First-principles data

When the (110) facet of tetragonal Ti₄CrPd₃ (space group No. 123) (10.3 Å film) is calculated with GGA-PBEsol, the work function is 4.3 eV.

We ran r²SCAN on the (112̄0) facet of rhombohedral Sc₂AsS (space group No. 166) (3.7 Å film) and found that its work function is 3.3 eV.

When the (100) facet of tetragonal BaAg₂Bi₂ (space group No. 129) (4.9 Å film) is calculated with HSE12s, the work function is 3.5 eV.

We ran GGA-PBEsol on a (001) slab of Mg₂Zr₂Zn (about 10 Å thick (on the ordered crystal's own axes)) and found that its work function is 3.0 eV.

When the (110) surface of FeZn (space group P4/mmm) (7.1 Å film) is calculated with HSE06 (remark: doubtful: the cells may be in different spin or electronic states, so their differences needn't come from the stated change), the work function is 4.1 eV.

We ran r²SCAN on the (100) surface of Mg3Si2 (space group P43212) (10.4 Å film) and found that its work function is 3.6 eV.

When the (100) surface of Np2Ni2In (space group P4/mbm) (7.0 Å film) is calculated with GGA-PBEsol (remark: not the ground state), the work function is 3.2 eV.

When the (100) surface of Rh3Ga (space group Pmmn) (6.6 Å film) is calculated with rev-vdW-DF2, the work function is 5.1 eV.

When the (100) facet of tetragonal Ba₂ScO₄ (space group No. 139) (6.2 Å film) is calculated with r²SCAN, the work function is 4.5 eV.

When the (110) facet of tetragonal ScHfRhZn (space group No. 99) (4.6 Å film) is calculated with HSE06, the work function is 3.8 eV.

When the (010) facet of monoclinic Fe₂PtNi₄ (space group No. 8) (6.4 Å film) is calculated with r2SCAN+rVV10, the work function is 4.4 eV.

We ran HSE06 on the (110) facet of tetragonal MgRh₂Al (space group No. 123) (6.4 Å film) and found that its work function is 4.4 eV.

When a 2D sheet of orthorhombic WReS₄ (space group No. 59) (1 layer) is calculated with vdW-DF3-opt2, the work function is 4.7 eV.

We ran HSE06 on the (10-10) surface of Y4PdAg2Ga (space group R-3m) (4.3 Å film) and found that its work function is 3.1 eV.

We ran r²SCAN on the point defect Se_S (next to 2 Mn and 1 Ta) in a sheet of TaMn₂S₆ (1 in 18) (remark: doubtful: the result may have an error that comes from the set-up or the analysis) and found that its work function is 5.4 eV.

We ran HSE06 on the (100) surface of MgAuZn2 (space group I-4m2) (8.1 Å film) (remark: doubtful) and found that its work function is 4.0 eV.

When the (110) surface of Ni5Si2 (space group Cccm) (10.0 Å film) is calculated with r2SCAN+rVV10, the work function is 4.9 eV.

When the (110) facet of tetragonal MgSc₂Fe (space group No. 123) (6.6 Å film) is calculated with LDA, the work function is 3.8 eV.

We ran rVV10 on a 2D sheet of monoclinic VSnSSe₃ (space group No. 6) (2 layers) (remark: doubtful) and found that its work function is 5.6 eV.

When the (100) facet of tetragonal SrZn₂GeSi (space group No. 107) (4.3 Å film) is calculated with GGA-PBEsol, the work function is 3.5 eV.

When the (001) facet of orthorhombic Au₃In (space group No. 59) (5.1 Å film) is calculated with optB88-vdW, the work function is 5.0 eV.

When the (112̄0) facet of rhombohedral BaPdGe₂ (space group No. 166) (6.4 Å film) is calculated with r²SCAN, the work function is 3.2 eV.

When the (100) surface of Ca2Pd3 (space group P4/mbm) (7.0 Å film) is calculated with r²SCAN, the work function is 3.0 eV.

When the (001) facet of monoclinic Au₅Ag₂ (space group No. 15) (3.7 Å film) is calculated with rev-vdW-DF2, the work function is 5.0 eV.